[GGA-PBEsol] HfSi3O8 (space group P3m1): atomic volume = 19.8 A^3/atom
[GGA-PBE] ordered In0.5Al0.5P0.25As0.75 (space group Cm), uniaxial ε_[010] = -2.4%, ε⊥ = 0: calculated direct band gap = 0.893 eV
[PET-MAD-S 1.6 (machine-learned potential)] Ba3Si6N2O12 (space group P-3), ε_[1-100] = +1%, uniaxial: elastic strain energy = 0.549 meV atom⁻¹, uniaxial normal stress (compression negative) = 1.279 GPa
[GGA-PBE] Sr2Fe2OS2F2 (space group I4/mmm), FM spin arrangement: magnetic moment per atom = 0.89 μB per atom